First-principles data

When the (100) LaNiCuSi₂ surface (I4̄m2) (film 8.2 angstroms in thickness) is calculated with HISS (remark: doubtful: it includes the strain energy of another functional's geometry), the surface formation energy is 1.62 J m-2.
We ran PBEsol on the (111) L12 Fe₃Ni surface (film 8.0 angstroms in thickness) and found that its surface formation energy is 2.57 J m-2.
When the (010) Ti₂VN₃ surface (P2₁/m) (film 8.8 angstroms in thickness) is calculated with r2SCAN (remark: doubtful: it includes the strain energy of another functional's geometry), the surface formation energy is 2.65 J m-2.
When the (100) surface of Ti2MoAl3 (Cmmm) (4.1 Å film) is calculated with EAM (force field), the surface formation energy is 1.30 J m-2.
We ran LDA on the (110) Sc₄TiIr₅ surface (P4/mmm) (film 6.5 angstroms in thickness) (remark: doubtful: it includes the strain energy of another functional's geometry) and found that its surface formation energy is 2.46 J m-2.
When the (110) CoNi₂B surface (Cmcm) (film 7.8 angstroms in thickness) is calculated with MACE-MPA-0 (machine-learned potential), the surface formation energy is 2.69 J m-2.
We ran r2SCAN on the (11-20) surface of Ag3Cu2 (R-3m) (11.1 Å film) and found that its surface formation energy is 1.09 J m-2.
When the (100) Pt₈Ge surface (I4/mmm) (film 16.5 angstroms in thickness) is calculated with HSE06 (remark: doubtful: it includes the strain energy of another functional's geometry), the surface formation energy is 1.71 J m-2.
We ran r2SCAN on the (100) In₂Ga₃P₄As surface (Imm2) (film 6.0 angstroms in thickness) (remark: doubtful: it includes the strain energy of another functional's geometry) and found that its surface formation energy is 0.82 J m-2.
When the (112̄0) ZrTa₂NbN₄ surface (P6̄m2) (film 7.5 angstroms in thickness) is calculated with PBEsol, the surface formation energy is 2.82 J m-2.
We ran PBEsol on the (110) surface of thortveitite-type Ca2As2O7 (C2/m) (11.1 Å film) (remark: doubtful: the cells may differ in a second way, such as a distortion that only some of them made, so their differences needn't come from the stated change) and found that its surface formation energy is 0.51 J m-2.
We ran r2SCAN+SOC on the (010) LuO₂ surface (C2/m) (film 7.1 angstroms in thickness) and found that its surface formation energy is 1.59 J m-2.
When the (10-10) surface of CsH (P63/mmc) (18.6 Å film) is calculated with PET-OMAD-S+D3(BJ) (machine-learned potential), the surface formation energy is 0.33 J m-2.
When the (101) Ti₃PdNi₂ surface (P4/mmm) (film 10.8 angstroms in thickness) is calculated with PET-OMat-S (machine-learned potential), the surface formation energy is 1.87 J m-2.
We ran HSE12s on the (100) Cd₅STe₄ surface (I4̄m2) (film 6.8 angstroms in thickness) (remark: doubtful: it includes the strain energy of another functional's geometry) and found that its surface formation energy is 0.29 J m-2.
When the (010) La₂OS₂ surface (Cmc2₁) (film 7.6 angstroms in thickness) is calculated with HSE06, the surface formation energy is 0.82 J m-2.
We ran HISS on the (001) Nb₅Ru₆Pt surface (Immm) (film 6.3 angstroms in thickness) (remark: doubtful: it includes the strain energy of another functional's geometry) and found that its surface formation energy is 3.11 J m-2.
We ran PET-OMat-S+D3(BJ) (machine-learned potential) on the (100) surface of Ca2Pb (Pnma) (11.0 Å film) and found that its surface formation energy is 0.77 J m-2.
When the (010) K₂HgTe₂ surface (C2/m) (film 7.0 angstroms in thickness) is calculated with LDA (remark: doubtful: it includes the strain energy of another functional's geometry), the surface formation energy is 0.16 J m-2.
When the (111) Y₆In₂C surface (Fm3̄m) (film 5.6 angstroms in thickness) is calculated with HISS (remark: doubtful: it includes the strain energy of another functional's geometry), the surface formation energy is 1.07 J m-2.
When the (100) Ba₂LaRh surface (P4/nmm) (film 6.1 angstroms in thickness) is calculated with vdW-DF-cx (remark: doubtful: it includes the strain energy of another functional's geometry), the surface formation energy is 0.85 J m-2.
We ran r2SCAN+D4 on the (100) surface of AgAl3 (P4/nmm) (8.6 Å film) and found that its surface formation energy is 1.15 J m-2.
We ran r2SCAN on the (001) Au₄Sn₂Bi₃ surface (C2/m) (film 8.1 angstroms in thickness) and found that its surface formation energy is 0.34 J m-2.
When the (110) surface of ScNi2Al (Fm-3m) (4.2 Å film) is calculated with HSE06 (remark: doubtful: it includes the strain energy of another functional's geometry), the surface formation energy is 1.41 J m-2.
When the (010) NbCrTe₅ surface (P2₁/m) (film 9.3 angstroms in thickness) is calculated with PET-OMat-S (machine-learned potential), the surface formation energy is 0.55 J m-2.
We ran r2SCAN on the (100) Ag₅Cu₃ surface (I4mm) (film 5.9 angstroms in thickness) and found that its surface formation energy is 1.16 J m-2.
We ran PET-OMAD-S (machine-learned potential) on the (100) surface of YTe2 (P4/nmm) (15.3 Å film) and found that its surface formation energy is 0.47 J m-2.
We ran PBEsol on the (110) Hf₂InB₂ surface (Cmmm) (film 6.1 angstroms in thickness) and found that its surface formation energy is 2.49 J m-2.
We ran PET-OMAD-S (machine-learned potential) on a (010) slab of zinc selenide (ZnSe) (Pmmn) (film 18.4 angstroms in thickness) and found that its surface formation energy is 0.21 J m-2. Experimentally, ZnSe (F-43m) has a surface energy of 0.6 J/m² ((110) face, fracture energy, fracture experiments).
We ran PBEsol on the (100) surface of CdHg2SeTe2 (Cmc21) (20.2 Å film) and found that its surface formation energy is 0.16 J m-2.
We ran LAK on the (100) tetragonal potassium borohydride surface (film 9.3 angstroms in thickness) (remark: doubtful: it includes the strain energy of another functional's geometry) and found that its surface formation energy is 0.28 J m-2.
When the (110) RhSn₄ surface (I4₁/acd) (film 6.6 angstroms in thickness) is calculated with HSE06 (remark: doubtful: it includes the strain energy of another functional's geometry), the surface formation energy is 0.76 J m-2.